DFT results

LaYO3 [P-6m2, No. 187], neutral Y vacancy defect (Vac_Y), 30 atoms/cell | DD-RSH-CAM | calculated width of the largest electronic gap close to EF: 2.645 eV | calculated HOMO-LUMO gap: 0.982 eV | total spin moment ms of the cell: 3 Bohr magnetons | maximum site-projected spin moment: 0.480 Bohr magnetons
Hf2Nb3C2N3 [C2/m] | PET-OMAD-S (machine-learned potential) | shear modulus (VRH average): 146.9 GPa | Young's modulus (Voigt–Reuss–Hill average): 371.5 GPa | Poisson's ratio (Hill): 0.264 | polycrystalline longitudinal elastic wave velocity vl: 6.625 km/s | polycrystalline shear wave velocity: 3.751 km/s | θD^el: 555.8 K
Ti12AgZn3 [P4/mmm, No. 123], Cu replacing Zn (Cu_Zn) (site 2 of 2), substitution level 1/6 | r2SCAN+SOC | electronic density of states near the Fermi level (within about 0.4 eV): 1.260 states/eV per atom
Ba2NiN2 [I4/mmm, No. 139], (001) face, 12.6 Å slab | BEEF-vdW | calculated band gap Eg: 0.00 eV
LaZrSi [P4/nmm, No. 129] | HSE06 (remark: doubtful: it includes the strain energy of another functional's geometry) | enthalpy of formation: -0.66 eV per atom
Au5Cu3 [P4/mmm, No. 123], Ag replacing Cu (Ag_Cu) (site 1 of 2), 8.33% Ag doping | rev-vdW-DF2 | electronic density of states near the Fermi level (within about 0.4 eV): 0.293 states/eV per atom
MoCo5 [P-62m, No. 189], (10-10) face, 15.1 Å slab | vdW-DF2 (remark: doubtful: it includes the strain energy of another functional's geometry) | surface energy per unit area: 2.19 J/m²
TaTi2Mo5 [P4_2/mmc, No. 131] | PBEsol | enthalpy of formation: -0.12 eV per atom